{"compound": "L12 Mg3In", "space_group": "Pm-3m, No. 221", "system": "(221) face", "method": "r2SCAN", "surface energy [J/m²]": 0.67}
{"compound": "monoclinic Sr2YSbO6", "space_group": "P21/c, No. 14", "system": "(10-1) face", "method": "r2SCAN", "surface energy [J/m²]": 1.36}
{"compound": "hexagonal Mg5Rh2", "space_group": "P63/mmc, No. 194", "system": "(10-10) face", "method": "PBEsol", "surface energy [J/m²]": 1.14}
{"compound": "orthorhombic Pd4InGe", "space_group": "Pnma, No. 62", "system": "(011) face", "method": "r2SCAN", "surface energy [J/m²]": 1.27}
{"compound": "orthorhombic LaHf2F11", "space_group": "Ibam, No. 72", "system": "(011) face", "method": "r2SCAN+rVV10", "surface energy [J/m²]": 0.69}
{"compound": "rhombohedral ordered Hg0.8Zn0.2Se", "space_group": "R3m, No. 160", "system": "(11-23) face", "method": "r2SCAN", "surface energy [J/m²]": 0.23}
{"compound": "Ba3TeO4Br2", "space_group": "Amm2", "system": "(104) surface", "method": "r2SCAN", "surface energy [J/m²]": 0.42}
{"compound": "orthorhombic Sr2ScGaO5", "system": "(011) face", "method": "r2SCAN", "remark": "may be polar", "surface energy [J/m²]": 1.34}
{"compound": "tetragonal Ir5In2Sn5", "space_group": "I4mm, No. 107", "system": "(001) face", "method": "r2SCAN", "surface energy [J/m²]": 1.25}
{"compound": "orthorhombic TiWB", "space_group": "Cmcm, No. 63", "system": "(150) face", "method": "r2SCAN", "surface energy [J/m²]": 3.21}
{"compound": "orthorhombic Ni3Sn2", "space_group": "Pnma, No. 62", "system": "(101) face, spin polarization neglected", "method": "r2SCAN", "surface energy [J/m²]": 1.42}
{"compound": "orthorhombic BaMg2Cu", "space_group": "Cmcm, No. 63", "system": "(010) face", "method": "r2SCAN", "surface energy [J/m²]": 0.56}